Calculated properties

Within BEEF-vdW, Ga3AlSeTe2S3 (space group Cm, No. 8) is found to have a density of electronic states g(E) within roughly 0.4 eV on either side of the Fermi level of 0.076 states/eV per atom.
Within DFT (r2SCAN), PdAl2F6 (palladium aluminum fluoride) (space group Fm-3m, No. 225) (remark: doubtful: two programs disagree under PBEsol) is found to have a density of 3.121 g/cc, a unit-cell parameter a of 8.358 angstrom and a ⟨d⟩ from the Al site to its 12 NNs of 2.960 angstrom.
Ba3Br2Cl4 (space group Amm2) was studied in hybrid DFT (HSE06), where its theoretical band gap equals 5.52 eV.
Within rev-vdW-DF2, RbK2LuBr6 (rubidium potassium lutetium bromide) (space group R3, No. 146) is found to have an electron effective mass of 0.37 m₀.
Within DFT (PBEsol), CaAu3Si (calcium gold silicide) (space group I4mm, No. 107) is found to have a c-axis resistivity scaling figure of merit (ρ0λ) of 13.57 10⁻¹⁶ Ω m².
Sr2NbO4 (strontium niobium oxide) (space group I4/mmm, No. 139) (+1% strain applied along the [110] axis) was studied in MACE-MPA-0 (machine-learned potential), where its lowest zone-center optical phonon frequency (negative if imaginary) equals 51.47 cm⁻¹.
the W-Rh compound W4Rh (space group I4/m, No. 87) was studied in SevenNet-l3i5 (machine-learned potential), where its lowest zone-center optical phonon frequency (negative if imaginary) equals 100.2 cm⁻¹.
Within DFT (PBEsol), Sr6ZrO8 (strontium zirconium oxide) (space group Fm-3m, No. 225) (+3% strain applied along the [111] axis) is found to have a static dielectric constant ε0 of 16.2.
Fe2AlGaGe2 (space group P4mm) was studied in hybrid DFT (HSE06), where its theoretical band gap equals 0.00 eV.
SrRhO3 (space group Imma) was studied in DFT (r2SCAN), where its density equals 6.532 g/cc, its average nearest-neighbor distance equals 2.083 angstrom, its unit-cell parameter a equals 5.497 angstrom, its length of lattice vector b equals 7.832 angstrom, its lattice constant c equals 5.633 angstrom and its ⟨d⟩ from the Rh site to its 6 NNs equals 2.001 angstrom.
Within PET-OMAD-S (machine-learned potential), GaAl4As2Bi3 (space group I-4m2, No. 119) is found to have a C44 of 33.72 GPa, a Poisson's ratio (Hill) of 0.286, a longitudinal acoustic velocity (polycrystalline average) of 3.788 km s⁻¹, a transverse acoustic velocity vT in polycrystalline form of 2.074 km s⁻¹ and a θD from the mean sound velocity of 226.7 K.
In4Ga2P5As (space group P3m1) was studied in DFT (PBEsol), where its E_f equals -0.23 eV/atom.